Simulation summary

Compound	Symmetry	Theory	Remark	Magnetization M [Bohr magnetons per atom]
Cr₂Ti₂N₅	C2/m	DFT (r2SCAN)	-	0.00
NiPt₄Sb₄	P6₃/mmc	DFT (r2SCAN)	-	0.00
Fe₄BAs₂	I4/mcm	DFT (r2SCAN)	-	1.34
LiTaNb₂	Cmme	DFT (r2SCAN)	-	0.00
La₂NH₃	Pn3̄m	hybrid DFT (HSE06)	-	0.00
Ba₂ZnGa	P2₁/m	DFT (r2SCAN)	the magnetic order is undecided	0.14
LuSn2NbO6	R3m	DFT (r2SCAN)	-	0.00
LiPd₂Sn	Fm3̄m	DFT (r2SCAN)	-	0.00